Calculated properties

DFT (r2SCAN) run on La3Ag5Zn6 (C2/m), neutral Ag-on-La antisite (17-fold site), 28-atom cell finished: density of states within about 0.4 eV of the Fermi level = 0.496 states/eV per atom
hybrid DFT (HSE06) run on Ta3TiVC5 (R3m), Zr-for-Ta substitution (site 3 of 3), 1 in 12 (remark: doubtful: the cells may differ in a second way, such as a distortion that only some of them made, so their differences needn't come from the stated change) finished: density of states within about 0.4 eV of the Fermi level = 0.234 states/eV per atom
DFT (r2SCAN) run on Hf2Co6B (P4/mmm), vanadium-for-Hf substitution, 1 in 8 (remark: doubtful) finished: density of states within about 0.4 eV of the Fermi level = 0.485 states/eV per atom, spin polarisation near the Fermi level = -67.70 %, net spin moment of the cell = 10.93 μB, largest spin moment on one atom = 1.251 μB
hybrid DFT (HSE06) run on Ta4Nb2C5 (C2/m) finished: density of states within about 0.4 eV of the Fermi level = 0.288 states/eV per atom
HSEsol run on ScRhNiZn (F-43m), Co substituting for Ni, 1 in 8 (remark: doubtful) finished: density of states within about 0.4 eV of the Fermi level = 0.213 states/eV per atom
DFT (r2SCAN) run on Ti4Si2CdSb5 (Cm), far pair finished: density of states within about 0.4 eV of the Fermi level = 0.541 states/eV per atom
hybrid DFT (HSE06) run on Co2PdSi2 (P4/mbm), Bi-for-Si substitution, 1 in 12 finished: density of states within about 0.4 eV of the Fermi level = 0.358 states/eV per atom
DFT (r2SCAN) run on Ti2NbC2N (I4mm), neutral vacant Ti site (next to 2 C and 4 N), 30-atom cell finished: density of states within about 0.4 eV of the Fermi level = 0.263 states/eV per atom
DFT (r2SCAN) run on Mo2GaC MAX phase (P6_3/mmc), B-for-C substitution, 1 in 8 finished: density of states within about 0.4 eV of the Fermi level = 0.540 states/eV per atom
DFT (LDA) run on Nb6C3N (R3) finished: density of states within about 0.4 eV of the Fermi level = 0.449 states/eV per atom
DFT (LDA) run on Y5Ge3 (Fmmm) finished: density of states within about 0.4 eV of the Fermi level = 1.007 states/eV per atom
DFT (r2SCAN) run on Y6C3Se2 (C2/m), neutral C vacancy (site 2 of 2), 33-atom cell finished: density of states within about 0.4 eV of the Fermi level = 0.418 states/eV per atom
DFT (LDA) run on Cu2InBi2Se2O4 (I4/mmm), Sn-for-In substitution, 1 in 4 finished: density of states within about 0.4 eV of the Fermi level = 0.240 states/eV per atom
r²SCAN+SOC run on HfNb3V2N6 (P3m1), Zr-for-Hf substitution, 1 in 4 finished: density of states within about 0.4 eV of the Fermi level = 0.312 states/eV per atom
r²SCAN+SOC run on Au2CuIn (I-4m2), Pb-for-In substitution, 1 in 9 finished: density of states within about 0.4 eV of the Fermi level = 0.281 states/eV per atom
MS-PBEl run on GaAlBi2 (R3m), Te-for-Bi substitution (next to 3 Al and 1 Ga), 1 in 14 finished: density of states within about 0.4 eV of the Fermi level = 0.131 states/eV per atom
DFT-PBEsol run on CoNi3Al4 (C2/m) finished: density of states within about 0.4 eV of the Fermi level = 0.511 states/eV per atom, spin polarisation near the Fermi level = -1.15 %, largest spin moment on one atom = 0.339 μB
DFT-PBEsol run on Au2AgIn2Sn (P-4m2), neutral Sn-on-Ag antisite, 24-atom cell (remark: doubtful) finished: density of states within about 0.4 eV of the Fermi level = 0.323 states/eV per atom
DFT (LDA) run on Y5ZrN6 (C2/m), C substituting for N (site 1 of 2), 1 in 18 finished: density of states within about 0.4 eV of the Fermi level = 0.106 states/eV per atom
DFT (r2SCAN) run on CaY2HfAs4 (P2/m) finished: density of states within about 0.4 eV of the Fermi level = 0.127 states/eV per atom
DFT (r2SCAN) run on VZrCN (R-3m) finished: density of states within about 0.4 eV of the Fermi level = 0.469 states/eV per atom
HISS run on L12 CrPt3 (Pm-3m), Au-for-Cr substitution, 25% Au finished: density of states within about 0.4 eV of the Fermi level = 0.481 states/eV per atom, spin polarisation near the Fermi level = 15.93 %, net spin moment of the cell = 13.99 μB, largest spin moment on one atom = 3.446 μB
DFT-PBEsol run on W4IrCuAl10 (P4/mmm), neutral Cu-on-W antisite (site 2 of 3), 32-atom cell finished: density of states within about 0.4 eV of the Fermi level = 0.367 states/eV per atom
DFT (r2SCAN) run on Ni3CuS8 (R-3), neutral S vacancy (next to 1 Cu, 2 Ni and 1 S), 24-atom cell finished: density of states within about 0.4 eV of the Fermi level = 0.488 states/eV per atom, spin polarisation near the Fermi level = 5.59 %, net spin moment of the cell = 6.134 μB, largest spin moment on one atom = 1.033 μB